First-principles data

Task: estimate the PET-MAD, on a structure that it relaxed and DFT didn't result for the (10-11) face of ThRu3B2 (space group P6/mmm).
Answer: ΔE_ads of N* (MLFF energy, MLFF-optimised geometry) -2.05 eV

Task: estimate the learned potential, on a structure that it relaxed and DFT didn't result for the (010) face of ScNiAl2 (space group Cmcm).
Answer: ΔE_ads of N* (MLFF energy, MLFF-optimised geometry) -2.09 eV

Task: estimate the learned potential, on a structure that it relaxed and DFT didn't result for the (10-10) surface of Rh6TlSb4 (space group P-6m2).
Answer: ΔE_ads of N* (MLFF energy, MLFF-optimised geometry) 1.25 eV, ΔE_ads of O* (MLFF energy, MLFF-optimised geometry) 1.33 eV and difference in adsorption energies Ead(N) − Ead(O) predicted by an ML potential on its own relaxed structures -0.08 eV

Task: estimate the PET-MAD, on a structure that it relaxed and DFT didn't result for the (10-11) face of SmRh3B2 (space group P6/mmm).
Answer: ΔE_ads of N* (MLFF energy, MLFF-optimised geometry) -1.80 eV

Task: estimate the learned potential, on a structure that it relaxed and DFT didn't result for the (10-10) face of Rh6PbGe4 (space group P-6m2).
Answer: ΔE_ads of N* (MLFF energy, MLFF-optimised geometry) 1.11 eV, ΔE_ads of O* (MLFF energy, MLFF-optimised geometry) 1.05 eV and difference in adsorption energies Ead(N) − Ead(O) predicted by an ML potential on its own relaxed structures 0.06 eV

Task: estimate the PET-MAD, on a structure that it relaxed and DFT didn't result for the (51-1) face of Rh6Ir4Ge (space group C2/m).
Answer: ΔE_ads of N* (MLFF energy, MLFF-optimised geometry) -0.51 eV, ΔE_ads of O* (MLFF energy, MLFF-optimised geometry) 0.28 eV and difference in adsorption energies Ead(N) − Ead(O) predicted by an ML potential on its own relaxed structures -0.79 eV